{"formula": "Hf₂ZrSnTi₄O₁₆", "sg": "C2", "xc": "B3LYP+D3(BJ)", "remark": "doubtful: it includes the strain energy of another functional's geometry", "HfZrTi₂O₈–HfSnTi₂O₈ mixing energy (I4̄ endmembers as reference) [meV per atom]": -0.106}